| compound | space group | system | functional | remark | magnetic moment [μB/atom] |
|---|---|---|---|---|---|
| TiTaVNbO8 | Pmm2 | - | HSE06 hybrid DFT | - | 0.25 |
| tetragonal InNi2Np2 | P4/mbm | (100) surface plane, 7.0 Å film | LDA+SOC | not the ground state | 1.22 |
| orthorhombic Rh5Co3Cr | Imm2 | - | DFT (PBEsol) | doubtful | 0.34 |
| monoclinic Ni4Pt3PdFe4Co4 | C2/m | - | HSE06 hybrid DFT | - | 1.60 |
| Ga3FeN4 | P-43m | - | AM05 | not the ground state | 0.62 |
| tetragonal NiCs2Cl5 | I4mm | (100) surface plane, 18.0 Å film | HSE06 hybrid DFT | - | 0.12 |
| hexagonal Pt2Co | P-62m | (10-10) surface plane, 12.6 Å film | DFT (PBEsol) | - | 0.94 |
| hexagonal ordered MnCoSi0.5Ge0.5 | P-6m2 | - | DFT (PBEsol) | - | 0.87 |
| GdBiO3 | Cm | - | HSE06 hybrid DFT | - | 1.40 |
| tetragonal Ni4PtCo4 | I4/mmm | - | DFT (PBEsol) | - | 1.06 |
| tetragonal PdMnP | P4/nmm | - | PBEsol+SOC | - | 0.63 |
| tetragonal Ga3Zn4CuNd2 | P-4m2 | - | r2SCAN meta-GGA | - | 0.68 |